Compound & Case & Method & Remark & Free-surface segregation energy from an interstitial site in bulk TiSi2 (negative if bound) (solute on the TiSi2 fracture surface) [eV] \\
\hline
interstitial C at the coincidence interface of C54 TiSi2(001) with Si-terminated 3C-SiC(111) & one solute atom per 0.59 nm², matched at 3:7 surface cells, rotated by 10.7°, SiC strained by 1.6% and 1%, with a the shortest axis and c the longest & r²SCAN & not checked against measurements; an idealized interface, with no sites tried inside the SiC; on the faces it's nearly two separate defects & -2.22 \\